formula; system; method; remark; nuclear quadrupole coupling constant C_Q of ¹⁷O [MHz]; quadrupolar asymmetry parameter η_Q
low-density non-crystalline InGaZnO₄ (mass density 4.75 g/cm³); "O atom (neighbours Ga at 1.89 Å (which has 4 O), Ga at 1.91 Å (4 O), Zn at 1.95 Å (4 O); 2.12 Å from the defect) at an O vacancy (charge +2; the missing O was bonded to 2 In and 1 Ga; nearest metals Ga at 2.0 Å, In at 2.4 Å, Zn at 2.8 Å, Ga at 2.8 Å and In at 2.8 Å)"; r²SCAN; "such values missed their lab check; a learned potential made the glass; includes a lasting rearrangement of the glass"; -5.64; 0.84